Within PET-OMAD-S (machine-learned potential), Ca3AuSn3Ge2 (P-62m) is found to have an elastic constant C44 of 20.50 GPa, a Poisson's ratio (Hill average) of 0.331, a longitudinal speed of sound in a polycrystal of 3.616 km/s, a transverse speed of sound in a polycrystal of 1.817 km/s and an elastic Debye temperature of 210.7 K.
the Ca2 P3 Pd2 Pt2(100) surface (I-4m2) (thickness t = 4.1 Å) was studied in optB88-vdW, where its work function equals 4.33 eV.
Ga5 In1 S2 Te4 (Cm) was studied in GAM (remark: doubtful), where its mean electronic relative permittivity equals 8.298 and its long-wavelength refractive index (mean over directions) equals 2.881.
The (110) surface of V3Ru (Fm-3m) (6.3 Å film) was studied in r2SCAN+SOC, where its work function equals 4.76 eV.